rock-salt HfN (Fm-3m), compare: structure; LDA against the same structure; ΔE (LDA) relative to the lower-lying structure reported for this attempt: 16 meV atom⁻¹
RhSn2 (I4/mcm), compare: structure; LDA against the same structure; ΔE (LDA) relative to the lower-lying structure reported for this attempt: -5 meV atom⁻¹
ReAgO4 (P3_121), compare: structure; LDA against the same structure; ΔE (LDA) relative to the lower-lying structure reported for this attempt: 69 meV atom⁻¹
CoP2 (Pnnm), compare: structure; LDA against the same structure; ΔE (LDA) relative to the lower-lying structure reported for this attempt: 40 meV atom⁻¹
AlLiH4 (I4_1/a), compare: structure; LDA against the same structure; ΔE (LDA) relative to the lower-lying structure reported for this attempt: 29 meV atom⁻¹
WB (Pnma), compare: structure; LDA against the same structure; ΔE (LDA) relative to the lower-lying structure reported for this attempt: 31 meV atom⁻¹